{"formula": "Na₂Li₂CeO₄", "sg": "C2/m", "xc": "hybrid DFT (HSE06)", "computed Eg [eV]": 4.33}
{"formula": "Cs₂PuO₂F₄", "sg": "C2/m", "xc": "hybrid DFT (HSE06)", "computed Eg [eV]": 3.97}
{"formula": "Sr4GaBi4", "sg": "P42/nmc", "xc": "r2SCAN+rVV10", "computed Eg [eV]": 0.00}
{"formula": "K₃B₆O₁₀Cl", "sg": "R3m", "xc": "hybrid DFT (HSE06)", "computed Eg [eV]": 6.93}
{"formula": "Rb2TiPoS2", "sg": "Cmcm", "xc": "hybrid DFT (HSE06)", "computed Eg [eV]": 1.38}
{"formula": "CaMn2SbO4", "sg": "C2/c", "xc": "hybrid DFT (HSE06)", "computed Eg [eV]": 0.00}
{"formula": "CuMnGeS₄", "sg": "Imma", "xc": "hybrid DFT (HSE06)", "computed Eg [eV]": 0.00}
{"formula": "La₄Cu₃MoO₁₂", "sg": "P2₁/m", "xc": "hybrid DFT (HSE06)", "computed Eg [eV]": 3.00}